{"compound": "gaspéite (nickelous carbonate)", "system": "neutral point defect O_i, simulation box of 40 atoms", "method": "PBEsol+U", "remark": "not the ground state", "net spin moment of the cell [μB]": 16, "largest spin moment on one atom [μB]": 1.759}
{"compound": "X1-lutetium monosilicate", "system": "point defect W_Lu (site 2 of 2), substitution level 1/8", "method": "r2SCAN+D3(BJ)", "net spin moment of the cell [μB]": 3, "largest spin moment on one atom [μB]": 1.680}
{"compound": "trigonal ordered Ga0.875Al0.125N", "space_group": "P3m1, no. 156", "system": "point defect C_N (site 6 of 8), 12.5% C substitution", "method": "r2SCAN meta-GGA", "remark": "doubtful: the k-mesh, or the interpolation on it, may be too coarse", "net spin moment of the cell [μB]": 0.263, "largest spin moment on one atom [μB]": 0.170}
{"compound": "Sr3V2O8", "space_group": "R-3m", "system": "Sc substituting for Sr (6-fold site), 1 in 12", "method": "optPBE-vdW", "net spin moment of the cell [μB]": 1.004, "largest spin moment on one atom [μB]": 0.131}
{"compound": "ε-tantalum(III) nitride", "space_group": "P-62m, no. 189", "system": "point defect Cr_Ta (6-fold site), 16.7% Cr substitution", "method": "HISS", "remark": "doubtful: the cells may differ in a second way, such as a distortion that only some of them made, so their differences needn't come from the stated change", "net spin moment of the cell [μB]": 1.26, "largest spin moment on one atom [μB]": 2.306}
{"compound": "C54 RuAl2", "system": "point defect Mo_Ru, substitution level 1/8", "method": "r2SCAN+rVV10", "remark": "doubtful: the moment doesn't fit the electron count, so bands are partly filled on this k-mesh", "net spin moment of the cell [μB]": 1.175, "largest spin moment on one atom [μB]": 0.545}
{"compound": "In5Ga2P3As4", "space_group": "Cm", "system": "neutral In vacancy (site 2 of 5), 42-atom cell", "method": "TM", "remark": "doubtful: the moment doesn't fit the electron count, so bands are partly filled on this k-mesh", "net spin moment of the cell [μB]": 0.587, "largest spin moment on one atom [μB]": 0.117}
{"compound": "orthorhombic Cd3Zn2Se4Te", "space_group": "Imm2, no. 44", "system": "neutral point defect Te_Cd (next to 2 Se and 2 Te), simulation box of 30 atoms", "method": "r2SCAN meta-GGA", "remark": "doubtful: the moment doesn't fit the electron count, so bands are partly filled on this k-mesh", "net spin moment of the cell [μB]": 0.667, "largest spin moment on one atom [μB]": 0.226}
{"compound": "cubic Y2O3", "space_group": "Ia-3", "system": "Sn substituting for Y (site 1 of 2), 1 in 16", "method": "rev-vdW-DF2", "net spin moment of the cell [μB]": 0.925, "largest spin moment on one atom [μB]": 0.291}
{"compound": "cubic LaAgInGa", "space_group": "F-43m, no. 216", "system": "point defect Cd_In, 25% Cd substitution", "method": "HSE12", "remark": "doubtful", "net spin moment of the cell [μB]": 1}
{"compound": "trigonal LaNiO6At", "space_group": "P312, no. 149", "system": "neutral point defect La_i, simulation box of 27 atoms", "method": "r2SCAN+rVV10", "net spin moment of the cell [μB]": 3, "largest spin moment on one atom [μB]": 0.871}
{"compound": "rhombohedral ordered Rb2Se0.5Te0.5", "space_group": "R-3m, no. 166", "system": "neutral point defect V_Rb (4-fold site), simulation box of 24 atoms", "method": "r2SCAN meta-GGA", "net spin moment of the cell [μB]": 1, "largest spin moment on one atom [μB]": 0.126}
{"compound": "trigonal TiSn3SSe7", "space_group": "P3m1, no. 156", "system": "point defect P_Se (site 4 of 7), substitution level 1/28", "method": "BEEF-vdW", "remark": "doubtful: the moment doesn't fit the electron count, so bands are partly filled on this k-mesh", "net spin moment of the cell [μB]": 0.854, "largest spin moment on one atom [μB]": 0.126}
{"compound": "BiNbO4", "space_group": "P-1", "system": "Ce substituting for Nb (site 2 of 2), 1 in 4", "method": "GGA-PBEsol", "remark": "doubtful", "net spin moment of the cell [μB]": 0.859, "largest spin moment on one atom [μB]": 0.126}
{"compound": "tetragonal cadmium diarsenide (CdAs2)", "space_group": "I4122, no. 98", "system": "point defect W_Cd, substitution level 1/8", "method": "AM05", "remark": "doubtful: the moment doesn't fit the electron count, so bands are partly filled on this k-mesh", "net spin moment of the cell [μB]": 1.852, "largest spin moment on one atom [μB]": 1.334}
{"compound": "trigonal Cd3ZnS2Te2", "space_group": "P3m1, no. 156", "system": "neutral point defect V_Zn, simulation box of 32 atoms", "method": "r2SCAN meta-GGA", "remark": "doubtful", "net spin moment of the cell [μB]": 0.222, "largest spin moment on one atom [μB]": 0.063}
{"compound": "RbTlI2", "space_group": "R-3m", "system": "Cd substituting for Tl, 1 in 7", "method": "DFT-LDA", "net spin moment of the cell [μB]": 0.987, "largest spin moment on one atom [μB]": 0.293}
{"compound": "hexagonal MgGd3AlS7", "space_group": "P63, no. 173", "system": "neutral point defect Mg_Gd, simulation box of 24 atoms", "method": "r2SCAN meta-GGA", "net spin moment of the cell [μB]": 34.07, "largest spin moment on one atom [μB]": 7.013}
{"compound": "cubic dimagnesium silicate (Mg2SiO4)", "space_group": "Fd-3m, no. 227", "system": "point defect As_Si, substitution level 1/8", "method": "GGA-PBEsol", "net spin moment of the cell [μB]": 1, "largest spin moment on one atom [μB]": 0.173}
{"compound": "rhombohedral Na2LaO6I", "space_group": "R-3, no. 148", "system": "point defect N_O, substitution level 1/18", "method": "GGA-PBEsol", "net spin moment of the cell [μB]": 1, "largest spin moment on one atom [μB]": 0.630}
{"compound": "M-type gadolinium orthotantalate", "space_group": "C2/c, no. 15", "system": "point defect Pb_Ta, substitution level 1/4", "method": "GGA-PBEsol", "net spin moment of the cell [μB]": 27, "largest spin moment on one atom [μB]": 6.849}
{"compound": "tetragonal CsCl2", "space_group": "I4/mmm, no. 139", "system": "neutral point defect V_Cl (6-fold site), simulation box of 30 atoms", "method": "r2SCAN+D4", "net spin moment of the cell [μB]": 1, "largest spin moment on one atom [μB]": 0.545}
{"compound": "trigonal ordered HfS0.2Se1.8", "space_group": "P3m1, no. 156", "system": "neutral point defect Cu_i, simulation box of 60 atoms", "method": "r2SCAN+D3(BJ)-ATM", "remark": "doubtful", "net spin moment of the cell [μB]": 0.331, "largest spin moment on one atom [μB]": 0.041}
{"compound": "Ca2Al2O5", "space_group": "Ima2", "system": "Pd substituting for Ca, 25% Pd", "method": "r2SCAN meta-GGA", "net spin moment of the cell [μB]": 2, "largest spin moment on one atom [μB]": 1.294}
{"compound": "tetragonal Fe8Zn", "space_group": "I4/mmm, no. 139", "system": "neutral point defect B_i, simulation box of 27 atoms", "method": "r2SCAN meta-GGA", "remark": "doubtful", "net spin moment of the cell [μB]": 60.98}
{"compound": "AgNi2GaF8", "space_group": "Cmmm", "system": "neutral F vacancy (4-fold site), 24-atom cell", "method": "GGA-PBEsol", "net spin moment of the cell [μB]": 7, "largest spin moment on one atom [μB]": 1.644}
{"compound": "monoclinic Si2CN4", "space_group": "Pc, no. 7", "system": "point defect Mg_Si, substitution level 1/8", "method": "r2SCAN meta-GGA", "net spin moment of the cell [μB]": 2, "largest spin moment on one atom [μB]": 0.308}
{"compound": "monoclinic KMnF2Cl2", "space_group": "C2/m, no. 12", "system": "neutral point defect V_F, simulation box of 24 atoms", "method": "vdW-DF-C09", "remark": "not the ground state", "net spin moment of the cell [μB]": 17, "largest spin moment on one atom [μB]": 4.501}
{"compound": "rhombohedral Mn3Sn2S2", "space_group": "R-3m, no. 166", "system": "neutral point defect V_S, simulation box of 28 atoms", "method": "GGA-PBEsol", "net spin moment of the cell [μB]": 20, "largest spin moment on one atom [μB]": 1.784}
{"compound": "rhombohedral In3Ga3WO12", "space_group": "R3, no. 146", "system": "neutral point defect V_Ga, simulation box of 38 atoms", "method": "GGA-PBEsol", "net spin moment of the cell [μB]": 3, "largest spin moment on one atom [μB]": 0.671}
{"compound": "AgBGeO4", "space_group": "I-4", "system": "Be substituting for B, 1 in 4", "method": "DFT-LDA", "net spin moment of the cell [μB]": 0.999, "largest spin moment on one atom [μB]": 0.133}
{"compound": "U2N3", "space_group": "P-3m1", "system": "S substituting for N (4-fold site), 1 in 18", "method": "HSE06 hybrid DFT", "net spin moment of the cell [μB]": 19, "largest spin moment on one atom [μB]": 1.490}